Crystal  Symmetry  System  Method  Remark  Result
orthorhombic In1 La2 Ni2  Pbam, #55  r2SCAN structure, axes c < a < b  r2SCAN  -  G/A (ballistic) across (111) 0.401 ×10¹⁵ S/m²
Al(hfac)(CH3)2 adsorbed on Ru(0001)  -  hfac: hexafluoroacetylacetonate  detailed balance with unit sticking on r²SCAN+rVV10//rev-vdW-DF2  the same calculation in rev-vdW-DF2 missed its lab check on binding energies; some starts fell apart, so it may be short-lived  log10(k_des/s⁻¹) at 200 °C -16.4; log10(k_des/s⁻¹) at 300 °C -9.8; log10(k_des/s⁻¹) at 400 °C -5.3
free-standing (001)-oriented anatase TiO2 film (I41/amd, 6 cation layers thick)  -  2×2 cell, with 1 × (3 O replaced by 2 N) on each face per 57 Å² cell  r²SCAN+rVV10  not checked against measurements  surface stress along the 7.55 Å cell edge (tensile positive) 3.80 N/m; surface stress perpendicular to the 7.55 Å cell edge (tensile positive) 3.84 N/m; absolute in-plane shear surface stress parallel to the 7.55 Å cell edge 0.00 N/m
gaseous Hacnac  -  name: 4-methylamino-3-penten-2-one  r²SCAN-D4//ωB97X-D3(BJ)  this method's mean absolute error is over its lab check's limit; more diffuse functions might bind the anion more; the ion is at best metastable; a dipole-bound anion wouldn't show in this basis  adiabatic electron affinity (EA_a) -0.27 eV
alpha-NbO2  I41/a  S on O's site, on the 16f site with 3 Nb neighbours at a mean 2.04 Å  r2SCAN  -  S–Nb nearest-neighbour bond length for charge 0 2.36 angstrom; distance of the S atom from the lattice site, charge 0 0.11 angstrom
amorphous SiO2 with 4.1 OH/nm²  -  reaction O-H* + SiCl4 → O-SiCl3* + HCl, 1.45 nm² cell, gas at 10 Pa  transition-state theory on rev-vdW-DF2//r²SCAN+rVV10  this method missed its lab check on sticking probabilities; one patch of a glass that a learned potential made; the slab has a lower form  log10 of the reverse rate constant in s⁻¹ at 250 °C 0.0; log10 of the reaction probability per surface collision at 250 °C -10.7
amorphous indium gallium zinc oxide with an atomic ratio of In:Ga:Zn = 5:1:3  -  O atom (bonded to 3 In and 1 Zn at 1.99 to 2.54 Å), defect-free, quenched sample 4  LAK on r²SCAN geometries  such values missed their lab check; a learned potential made the glass; the sign means little, as η is near 1  ¹⁷O quadrupole coupling constant (C_Q) -2.56 MHz
amorphous indium gallium zinc oxide with an atomic ratio of In:Ga:Zn = 3:1:1  -  O atom (bonded to 3 In and 1 Zn; to 2 In and 1 Zn without the defect; 4.00 Å from the defect) at an O vacancy holding one H (charge -1; as H on metal; the missing O was bonded to 3 In and 1 Ga; nearest metals Ga at 1.7 Å, In at 2.4 Å, In at 2.6 Å, In at 2.9 Å and In at 3.4 Å)  LAK on r²SCAN geometries  such values missed their lab check; a learned potential made the glass; it may ionize in a larger cell; metals trap two of the electrons, and in HSE06 such forms are almost never as stable as charge +1; includes a lasting rearrangement of the glass  ¹⁷O quadrupole coupling constant (C_Q) 2.27 MHz
one Pt atom on free-standing monolayer h-BN with a six-atom hole (one ring) whose 6 rim atoms each carry one H  -  where it lands, in a periodic sheet of 72 atoms  r²SCAN+rVV10  -  E_HOMO − E_vac (atom side) -5.38 eV; energy of the lowest unoccupied state referenced to the atom-side vacuum level -3.34 eV
bixbyite diindium trioxide  -  interstitial oxygen (O(i)), net spin 1 μB at charge -1 and 0 μB at charge -2  r²SCAN + one-dimensional multiphonon theory with HSE06 coupling  one charge is never the lowest (negative U); such values missed their lab check badly, and real capture can be far faster  direct nonradiative multiphonon electron capture cross section at room temperature, initial charge state -1 3.1e-20 cm²
ZnO (space group P63mc) doped with 2.6×10²¹ cm⁻³ Lu (6.25% of the Zn sublattice)  -  periodic array of neutral dopants, at the undoped r2SCAN lattice, no spin-orbit coupling  TASK on r²SCAN geometries  not checked against measurements  shift of the lowest VBM sublevel (doped − undoped) -0.609 eV; spectral weight of the lowest sublevel of the split valence band edge 9 %; doping-induced shift of the second-lowest VBM-derived level 0.001 eV; SW of the 2nd-lowest VBM sublevel 76 %
amorphous indium gallium zinc oxide with an atomic ratio of In:Ga:Zn = 10:1:1  -  O atom (bonded to 4 In; 3.00 Å from the defect) at an O vacancy holding two H (charge 0; as two H on metals; the missing O was bonded to 3 In; nearest metals In at 1.7 Å, In at 2.3 Å, In at 2.3 Å, In at 3.1 Å and In at 3.6 Å)  r2SCAN  such values missed their lab check; a learned potential made the glass; the sign means little, as η is near 1  ¹⁷O quadrupole coupling constant (C_Q) -1.32 MHz; electric field gradient asymmetry parameter 0.93
an extra In atom in amorphous Si2N2O  -  mean over cells' lowest sites  r²SCAN+rVV10 on r²SCAN geometries  not checked against measurements; a learned potential made the glass; charge or spin leaves the guest in some cells; the guest binds to a flaw of the glass in some cells  (1+/0) level relative to the valence band maximum 2.39 eV
Rh(111) with 1.0 Br/nm² on the terrace  -  etch step *RhBr + *Br → RhBr2(g) (the Rh is an adatom, and takes Br from the terrace), 0.99 nm² cell  r²SCAN+rVV10  r2SCAN+rVV10's magnetism here may be an artefact; the saddle may be that of another motion  rhodium-bromine distance in the transition-state geometry, for the bond that forms 3.78 angstrom; Rh-Br distance at the transition state, a bond that the reaction breaks, shorter of two 2.55 angstrom; Rh-Br distance at the transition state, a bond that the reaction breaks, longer of two 2.57 angstrom; lower bound on the barrier's imaginary frequency along the reaction coordinate at the transition state 37 cm^-1
hydroxylated (-111) face of monoclinic-phase HfO2 bearing 2.3 terminal and 2.3 bridging OH groups per square nanometer  -  C atom (in C7H9Ru; bonded to H, 2 C and Ru; one of 4 alike) of the adsorbed product of the step O-H* + Ru(EtCp)(dmpd) → O-Ru(EtCp)* + Hdmpd (dmpd = 2,4-dimethylpentadienyl), coverage 0.76 per nm²  r²SCAN on r²SCAN+rVV10 geometries  the product may have lower forms  ground-state QTAIM charge of C -0.17 e; C Bader charge (core-hole state, incl. hole charge) -1.21 e; ΔN_Bader of the adsorbate (core-hole state minus ground state, overestimates charge transfer) 0.29; full span of initial-state C 1s XPS shifts within the set of like atoms (highest − lowest) 0.21 eV
initially bare Si(111), with adatoms and rest atoms (2×2), after adsorbing 5.2 H per nm²  -  reaction H(g) → H(surface), 1.53 nm² cell  r²SCAN+rVV10  this method missed its lab check on metals; a rebuilt layer, which a real surface needn't reach  mean ΔE_rxn from zero up to this coverage -3.28 eV
the gas-phase reaction SiH3(NC4H8) → SiH3 + NC4H8  -  NC4H8: pyrrolidino  a collision-limit estimate on CCSD(T)//PBE0-D3(BJ)  not checked against measurements  upper-limit estimate of log10(k_∞ / s⁻¹) at T = 200 °C -22.1; upper-limit estimate of log10(k_∞ / s⁻¹) at T = 300 °C -15.0; upper-limit estimate of log10(k_∞ / s⁻¹) at T = 400 °C -10.0
N occupying the oxygen site in a-InGaZnO4 cooled from the melt at 270 K/ps  -  at an O site originally bonded to Zn at 1.93 Å, In at 2.06 Å, In at 2.13 Å, Fermi level at the conduction band minimum, against ½N2 and ½O2  HSE06 (relaxed in HSE06)  a learned potential made the glass; not checked against measurements, and a related check on crystals missed; one site in one model; includes a lasting rearrangement of the glass  formation energy of the defect in the +1 charge state 5.61 eV
wurtzite aluminium nitride  P6_3mc, #186  gallium in an interstitial position (Ga(i)), in the lowest form on its migration path  r2SCAN  a rival form or path lies close; not checked against measurements  lowest principal value of the force dipole tensor at defect charge q = +1, Fermi level at the top of the valence band (positive when it dilates the crystal) 9.1 eV; middle eigenvalue of the elastic dipole tensor, charge state +1, E_F at the valence band maximum (positive for lattice expansion) 17.6 eV; largest principal value of the elastic dipole tensor in charge state +1 with the Fermi level at the VBM (positive for lattice expansion) 39.5 eV
the gas-phase dissociation H2NCH2CH2NH2 → NH2CHCH2NH2 + H  -  parent molecule: ethylenediamine  B2GP-PLYP-D3(BJ)//ωB97X-D3(BJ)  not checked against measurements  bond dissociation energy (BDE) at 0 K 3.74 eV
amorphous indium gallium zinc oxide with an atomic ratio of In:Ga:Zn = 2:2:1  -  O atom (bonded to 3 Ga; 3.39 Å from the defect) at interstitial H (charge -1; as a hydroxyl; nearest metals Ga at 2.4 Å, In at 2.6 Å, In at 2.7 Å, In at 3.2 Å and In at 3.2 Å)  r2SCAN  such values missed their lab check; a learned potential made the glass; metals trap two of the electrons, and in HSE06 such forms are almost never as stable as charge +1; includes a lasting rearrangement of the glass  ¹⁷O quadrupole coupling constant (C_Q) 5.84 MHz; electric field gradient asymmetry parameter 0.32
the reaction CH3CCHC* → CH2CCHC* + H* on Ni/Si-terminated NiSi(010) (axes b < a < c)  -  -  rev-vdW-DF2  this method missed its lab check  forward activation barrier from the adsorbed reactant 0.98 eV
ReBe2  P63/mmc  -  LAK  not checked against measurements  a-axis ρ₀λ figure of merit in the constant-mean-free-path approximation 11.0 ×10⁻¹⁶ Ω m²; c-axis ρ₀λ figure of merit in the constant-mean-free-path approximation 7.47 ×10⁻¹⁶ Ω m²; product of bulk resistivity and electron mean free path, averaged over current directions, with constant mean free path 9.49 ×10⁻¹⁶ Ω m²
the gas-phase reaction Si3H8 + NH3 → SiH2(SiH3)(NH2) + SiH4  -  -  PBE0-D3(BJ)  not checked against measurements  heat of reaction at 298 K (ΔH, negative if exothermic) -20.4 kJ/mol; ΔS of reaction at T = 298 K and p = 1 bar 0 J/(mol K)
amorphous In-Ga-Zn oxide (In:Ga:Zn = 5:1:6)  -  In atom (bonded to 4 O at 2.04 to 2.18 Å), defect-free, quenched sample 3  r²SCAN with semicore states  such values missed their lab check, which had only other elements; a learned potential made the glass  C_Q (e²qQ/h) of ¹¹⁵In 386 MHz
amorphous indium gallium zinc oxide with an atomic ratio of In:Ga:Zn = 2:1:1  -  O atom (bonded to 3 In at 2.01 to 2.13 Å), defect-free, quenched sample 7  r2SCAN  such values missed their lab check; a learned potential made the glass  ¹⁷O quadrupole coupling constant (C_Q) 4.77 MHz; electric field gradient asymmetry parameter 0.40
Ca2ZrO4 (Ruddlesden-Popper)  -  (001) film at -2% biaxial strain, space group Pbca  PBEsol  not checked against measurements  strain energy referenced to the fully relaxed, stress-free cell 63.3 meV per formula unit; average biaxial stress (+ tensile, − compressive) -4.4 GPa
Y-substituted Zn0.67Mg0.33O in the rocksalt structure (cation-site occupancy: 4.17% Y, 2.08% compensating vacancies)  -  stress-free, one quasi-random Zn29Mg16Y2O48 cell  r²SCAN+rVV10  this method missed its lab check  energy difference from the wurtzite phase, E − E_wurtzite -11.2 meV per formula unit
bare TiN(100) surface  -  reaction [C4H9S]* + TiCl4 → Cl* + [C4H9S]TiCl3 at a full inhibitor layer of butanethiol (bound by BuSH → C4H9S* + ½ H2; 5.6 per nm²), less one molecule per cell,, 1.78 nm² cell, gas at 10 Pa  transition-state theory on r²SCAN+rVV10  not checked against measurements; from a constrained structure, not a true saddle; the reference layer relaxed to a lower form; with estimated vibrations  log10 of the reaction probability per surface collision at 250 °C -10.2
beta-trisilicon tetranitride  -  tantalum-on-silicon substitution (Ta(Si)), net spin 1 μB at charge -2 and 0 μB at charge -3  DD-r²SCAN  such values missed their lab check  ΔE_rel at q = -2, initial geometry q = -3 1.73 eV; ΔE_rel at q = -3, initial geometry q = -2 1.44 eV
gas-phase reaction WCl5 + B(OH)(OSiH3)2 → W(OB(OSiH3)2)Cl4 + HCl  -  second reactant: a molecular model of boron's hydroxyl; surface modeled: silica  ωB97M-V//ωB97X-D3(BJ)  not checked against measurements; strong spin-orbit coupling is left out  activation enthalpy at 298 K relative to the separated reactants on the doublet surface 9.5 kJ/mol
bare rutile SnO2(110)  -  reaction Sn* + HfCl4(g) → [1 Hf in Sn's place]* + SnCl4(g) at a top Sn atom (originally bonded to 5 O), 1.29 nm² cell  RPBE//r²SCAN+rVV10  not checked against measurements; sensitive to the slab's thickness  ΔE of the conversion reaction -0.93 eV